{"compound": "Li2HgSiSSe3", "space_group": "Cm", "method": "HSE06", "lowest optical phonon at the zone centre (negative if imaginary) [cm⁻¹]": 44.13}